With PET-OMat-S (machine-learned potential), we obtain for Tl substituting for In in CuInTe2 in I-42d (1 in 10) a substitution energy E_sub of 0.59 eV.